Calculated properties

* gas-phase protolytic ligand exchange Si(CH₃)₂(N(CH₃)₂)(NH₂) + NH₃ → Si(CH₃)(N(CH₃)₂)(NH₂)₂ + CH₄: ωB97M-V//ωB97X-D3(BJ) (remark: this method missed its lab check on activation energies) enthalpic barrier at 298 K from infinitely separated reactants along the singlet reaction path 192.6 kJ mol⁻¹
* the gas-phase oxidative addition Mo(C6H6)(CO)2 + CH3OH → MoH(C6H6)(CH3O)(CO)2: ωB97M-V//ωB97X-D3(BJ) (remark: this method missed its lab check on activation energies) enthalpic barrier at 298 K from infinitely separated reactants along the singlet reaction path 27.0 kJ mol⁻¹